According to DFT-PBEsol, VSi4C5 in R3m has a formation enthalpy of -0.1 eV per atom.
At the DFT (r2SCAN) level, YNi4Si6 in I-42m shows a formation enthalpy of -0.4 eV per atom.
According to r²SCAN-L, Mo3Ir2Cu3 in R32 (remark: doubtful: it includes the strain energy of another functional's geometry) has a formation enthalpy of 0.1 eV per atom.
At the DFT (r2SCAN) level, Ru12Al2Ge in I4/m shows a formation enthalpy of 0.0 eV per atom.